First-principles data

At the MS0 level, SrPt$_2$ZnAl in I$\bar{4}$m2, no. 119 shows a N(E) within ~0.2 eV of E$_F$ of 0.407 states/eV per atom.
According to LDA, Fe$_5$SiAs in P4/mmm, no. 123 (-3% biaxial strain in the (001) plane) has a N(E) within ~0.2 eV of E$_F$ of 1.314 states/eV per atom, a spin polarization ratio near the Fermi energy of -54.55 % and a largest on-site spin moment of 1.895 Bohr magnetons.
According to PBEsol, LaZnAs in P6$_3$/mmc, no. 194 has a N(E) within ~0.2 eV of E$_F$ of 0.313 states/eV per atom, a Voigt–Reuss–Hill shear modulus of 42.76 GPa, a Hill-averaged Young's modulus of 108.6 GPa, a C11 of 128.8 GPa, a C12 of 65.32 GPa and a C13 of 53.24 GPa.
According to HISS, CsRhF6 in R-3 has an atomic volume of 19.0 Å^3/atom.